DFT results

When NaAlSe2 in R-3m is calculated with PBEsol, the ΔEf is -1.01 eV/atom. We ran r2SCAN on Ga₂InMg₉ in P4/mmm and found that its ΔEf is -0.09 eV/atom. When Fr2PI5 in I4mm is calculated with PBEsol, the ΔEf is -0.98 eV/atom. We ran TM on ReSTe in F4̄3m and found that its ΔEf is -0.43 eV/atom. We ran SCAN on NbS₂Se₂W in P6̄m2 (remark: doubtful: it includes the strain energy of another functional's geometry) and found that its ΔEf is -0.81 eV/atom. When Al₂Cl₂SSe in P1̄ is calculated with PET-OMAD-S+D3(BJ) (machine-learned potential) (remark: doubtful: it relaxed to a cell whose proportions differ from the given one's by over 8%), the ΔEf is -1.23 eV/atom. We ran vdW-DF3-opt1 on CuMgSe₂ in Cm (remark: doubtful: it includes the strain energy of another functional's geometry) and found that its ΔEf is -0.60 eV/atom. When MgPt₂Si₂ in C2/m is calculated with PET-OMAD-S (machine-learned potential), the ΔEf is -0.72 eV/atom.